Simulation summary

detailed balance with unit sticking on rev-vdW-DF2 gives C2H4 on the (101) face of Al/Cu-terminated θ-CuAl2 (remark: this method missed its lab check on binding energies) a log10 of the desorption rate constant in s⁻¹ (200 °C) of 11.4, a log10 of the desorption rate constant in s⁻¹ (300 °C) of 12.2 and a log10 of the desorption rate constant in s⁻¹ (400 °C) of 12.8.

transition-state theory on rev-vdW-DF2//r2SCAN+rVV10 predicts that the etch step (*O)2SiF2 + HF(g) + NH3(g) → (*O)SiF3 + *OH + NH3(g) (HF breaking the Si-O back bond, with NH3 as the proton's relay; once the site has reacted with 1 HF) on amorphous SiO2 terminated with free OH groups at 1.4 per nm² (1.45 nm² slab cell, reaction at the Si with starting bonds of 1.58 and 1.58 Å to F and 1.59 and 1.61 Å to O, of which the 1.59 Å one is cleaved) (remark: r2SCAN+rVV10 missed its lab check on barriers; a barrierless path may exist; one patch of a glass that a learned potential made; one site of one small amorphous model; other bonds change too; the products lie above the transition state; the saddle may be that of another motion; the surface is metastable, as it has a lower form) has a log10 of the rate constant of crossing the barrier in s⁻¹ (from an intermediate, 25 °C) of 2.3, a log10 of the rate constant of crossing the barrier in s⁻¹ (from an intermediate, 250 °C) of 7.5 and a log10 of the rate constant of crossing the barrier in s⁻¹ (from an intermediate, 600 °C) of 10.3.

r2SCAN+rVV10 on rev-vdW-DF2 geometries predicts that an ordered monolayer of the carboxylic acid C9H18O2 (R-COOH → RCOO* + ½ H2, R = octyl) on (110) face of bare copper (molecular coverage 3.72 nm⁻², 1 per periodic cell) (remark: not checked against measurements; a thicker slab binds a little more weakly) has a reaction energy per molecule (from the uncoated surface and the gas, negative if favourable) of -2.01 eV.

HSE06 hybrid DFT gives Si at the Al position paired with C at the O position in alpha-alumina (charge 0, spin 1/2, about C1 symmetry, nucleus: Al with 5 O at 1.88 to 2.02 Å and 1 C at 1.92 Å, 1.92 Å from the atom with the most spin) (remark: the isotropic part lacks core polarization) an isotropic ²⁷Al hyperfine coupling a of -18.8 MHz and an axial ²⁷Al hyperfine coupling b (A∥ = a + 2b) of 2.75 MHz.

r2SCAN+rVV10//rev-vdW-DF2 gives decomposition of Ti(C6H6)2* to Ti(C6H6)* + C6H6* on C54-structured TiSi2(111) with Si termination and a precoverage of 5.5 I/nm² (slab area 1.82 × 10⁻¹⁴ cm² per cell) (remark: the same calculation in rev-vdW-DF2 missed its lab check on clean surfaces' barriers; DFT didn't follow the whole path) an activation barrier from the adsorbed reactant of 0.29 eV and an energy of the transition state relative to the gas-phase reactant of -1.22 eV.

harmonic transition-state theory on r2SCAN+rVV10//rev-vdW-DF2 predicts that the bond-breaking step that turns adsorbed N(CH3)2 into adsorbed CH3NCH2 plus hydrogen adatom on Si/Ti-terminated Ti5Si3(0001) (remark: the same calculation in rev-vdW-DF2 missed its lab check on barriers; run without spin, with rev-vdW-DF2's change with spin added; the program warned about an electronic state; the saddle has no imaginary mode on a rigid slab; the saddle is mainly another motion than the bond's breaking) has a log10 of the forward rate constant in s⁻¹ (200 °C) of 5.5, a log10 of the forward rate constant in s⁻¹ (300 °C) of 6.8, a log10 of the forward rate constant in s⁻¹ (400 °C) of 7.7 and a log10 of the backward rate constant in s⁻¹ (300 °C, per site at unit coverages) of -5.8.

r2SCAN on r2SCAN+rVV10 geometries predicts that a surface O atom (bonded to W of the adsorbate; 2.3 Å above the adsorbate-free surface's top heavy atom) beside the adsorbed product of the step WF5* → WF4* + F* (earlier: WF6 dissociates at its bond to F) on bare (-111) surface of monoclinic ZrO2 (areal coverage of 0.75 per square nanometer) (remark: the product may have lower forms) has a Bader charge of O (ground state) of -0.75 e and a Bader charge of O (with the core hole, counting its charge) of -0.47 e.

HSE06 on r2SCAN geometries gives a hydroxyl's O at interstitial H (charge -1; with two electrons trapped on metals) in amorphous form of Ga2O3 (remark: such values missed their lab check; a learned potential made the glass; some sites may ionize in a larger cell; most sites include a lasting rearrangement of the glass) a size of the quadrupole coupling C_Q of ¹⁷O (mean over 34 sites) of 6.39 MHz, a size of the quadrupole coupling C_Q of ¹⁷O (lowest of 34 sites) of 3.87 MHz, a size of the quadrupole coupling C_Q of ¹⁷O (highest of 34 sites) of 8.07 MHz, a scatter (1σ) of the size of the quadrupole coupling C_Q of ¹⁷O (over 34 sites) of 1.14 MHz, a size of the quadrupole coupling C_Q of ¹⁷O (mean over the 29 sites where it's bonded to 2 Ga) of 6.51 MHz and a size of the quadrupole coupling C_Q of ¹⁷O (mean over the 3 sites where it's bonded to 3 Ga) of 4.93 MHz.

r2SCAN+rVV10 predicts that a 180° domain wall of (110) orientation in Hf0.75Zr0.25O2 in its polar orthorhombic Pca2_1 structure (a twin that exchanges a and b, by the operation (b,-a,-c), cations ordered with one Zr in each 12-atom cell) (remark: not checked against measurements) has a calculated band gap (of a single domain, on the supercell's k-mesh) of 4.71 eV, a calculated band gap (with the walls, on the supercell's k-mesh) of 4.57 eV, a valence band edge relative to a single domain's of 0.06 eV and a conduction band edge relative to a single domain's of -0.07 eV.

PBEsol + harmonic transition-state theory on rescaled r2SCAN geometries and vibrations predicts that Cl interstitial migration in cubic cobalt monosilicide (space group No. 198) (in 1 bar HCl + 1 bar H2, dilute limit assumed, compound phases excluded) (remark: not checked against measurements; the small cell strains the interstitial, raising its energy; the small cell strains the saddle, raising its energy; one saddle of the network is mostly a move of host atoms, with an assumed prefactor; an unconverged hop may be higher; a lower path may have been missed) has a log10 of the permeability in atoms/(m s) (100 °C) of -116.9, a log10 of the permeability in atoms/(m s) (400 °C) of -57.6 and a log10 of the permeability in atoms/(m s) (800 °C) of -30.0.

DFT (PBEsol) predicts that the band of the Si-O stretch of O bonded to Ga and Si (mixed with the Ga-O stretch of O bonded to Ga and Si; one mode per cell) at the reacting site before the step O-H* + O-SiH2(NHtBu)* → (O)2SiH2* + tBuNH2 (earlier: SiH2(NHtBu)2 binds at O-H and loses NHtBu as tBuNH2) on amorphous InGaZnO4 with 6.9 OH/nm² (computational cell 1.2 nm² in area) (remark: one small patch, and a learned potential made the glass) has a mean length of the stretching bonds of 1.632 Å.

HSE06 hybrid DFT predicts that an In atom (bonded to 5 O at 2.06 to 2.23 Å; 3.0 Å from the defect's centre; 0.3 Å into the amorphous InGaZnO4 from the interface) at an O vacancy with added 2 H (charge +4; 0.2 Å into the amorphous SiO2 from the interface) in a stack of a-SiO2/a-InGaZnO4 stack (model 2) (remark: one small model of the interface; atoms move off their sites; the passivant doesn't stay bonded at the defect) has an intrinsic-atomic-orbital (IAO) charge of In (ground state) of 1.25 e.

RPBE predicts that a single Ge adatom on W(100) (remark: not checked against measurements) has an adsorption energy from the free atom (negative if bound) of -5.467 eV.

r2SCAN on r2SCAN+rVV10 geometries gives a surface Ti atom (bonded to 5 N, and to O of the adsorbate; 0.1 Å below the adsorbate-free surface's top heavy atom) beside intact adsorbed COS on clean TiN(100) (areal coverage of 0.86 per square nanometer) a Bader charge of Ti (ground state) of 1.91 e and a Bader charge of Ti (with the core hole, counting its charge) of 1.53 e.

r2SCAN meta-GGA predicts that Li interstitial migration in trigonal divanadium nitride (space group No. 162) has a Bader charge of Li (in the lowest state) of 0.74 e, a magnetic moment of Li (in the lowest state) of 0 μB, a relaxation volume (in the lowest state) of 5.5 Å³, a shortest Li-V distance (in the lowest state) of 2.17 Å and a shortest Li-N distance (in the lowest state) of 2.17 Å.

RPBE on r2SCAN geometries predicts that vacancy-assisted Mo migration in hexagonal niobium diboride (space group No. 191) (substituting for Nb, as a complex with a vacant Nb site) (remark: the same calculation in r2SCAN missed its lab check) has an activation energy of diffusion at a fixed vacancy concentration of 5.39 eV.

r2SCAN+rVV10//rev-vdW-DF2 predicts that the decomposition of the AlF adsorbate to Al and F adatoms on rhodium (100) (remark: the same calculation in rev-vdW-DF2 missed its lab check) has an activation barrier from the adsorbed reactant of 2.13 eV and an energy of the transition state relative to the gas-phase reactant of -2.08 eV.

r2SCAN with HSE06 band edges predicts that Ge at the Zn position in zincblende zinc sulfide (space group No. 216) (chemical potentials referenced to the elemental phases) (remark: not checked against measurements) has a formation energy with Fermi level in mid gap of 2.84 eV and a most stable charge with Fermi level in mid gap of 0.00 e.

HSE06+D3(BJ)//r2SCAN+rVV10 gives a 2-atom Co cluster on the β-Si3N4(10-10) surface with NH2 and NH groups at 4.5 and 4.5 per nm², respectively (lowest-energy isomer identified, without surface reaction) (remark: the same calculation in r2SCAN+rVV10 missed its lab check; may include a change of the surface itself) a binding energy per atom against isolated adatoms (positive if bound) of 0.58 eV, an energy to detach one atom as an isolated adatom of 1.16 eV and a binding energy per atom against free atoms (positive if bound) of 1.65 eV.

rev-vdW-DF2 gives AlFI3 adsorbed on Al-terminated D023-ZrAl3(110) (remark: this method missed its lab check; some starts fell apart, so it may be short-lived) a formation energy (against Al(s), HF(g), HI(g) and H2(g)) of -6.39 eV.

DD-PBE0 on r2SCAN geometries gives an extra Sb atom in amorphous AlN (charge +3, Fermi level at mid-gap, mean over cells' lowest sites) (remark: not checked against measurements; a learned potential made the glass) a solution energy (against a free Sb atom) of 1.61 eV.

DD-PBE0 on r2SCAN+rVV10 geometries predicts that perovskite-phase BaZrO3 with Si occupying 1 of the Zr sites in 8 formula units (zero stress, space group Cm) (remark: not checked against measurements; its symmetry isn't settled) has a calculated band gap of 5.00 eV.

LAK on r2SCAN geometries gives a Ga atom (bonded to 5 O; to 4 O without the defect; 3.81 Å from the defect) at an O vacancy with one H 2.9 Å away (charge -1; as H on metal; the missing O was bonded to 1 Ga and 3 Zn; the metals nearest to the vacant site are Zn at 1.7 Å, Ga at 1.7 Å, Zn at 1.7 Å, Zn at 2.6 Å and Zn at 2.9 Å) in amorphous In-Ga-Zn oxide (In:Ga:Zn = 1:3:6) (remark: such values missed their lab check; a learned potential made the glass; metals trap two of the electrons, and in HSE06 such forms are almost never as stable as charge +1) a quadrupole coupling C_Q of ⁷¹Ga of 15.5 MHz.

r2SCAN meta-GGA predicts that a Ga atom (bonded to 4 O; 3.82 Å from the defect) at interstitial H (charge -1; as a hydroxyl; nearest metals Ga at 2.3 Å, Zn at 2.6 Å, Ga at 2.6 Å, In at 2.8 Å and Zn at 2.9 Å) in amorphous In-Ga-Zn oxide (In:Ga:Zn = 1:4:1) (remark: such values missed their lab check; a learned potential made the glass; metals trap two of the electrons, and in HSE06 such forms are almost never as stable as charge +1; includes a lasting rearrangement of the glass) has a quadrupole coupling C_Q of ⁷¹Ga of -17.2 MHz and a field-gradient asymmetry η of 0.52.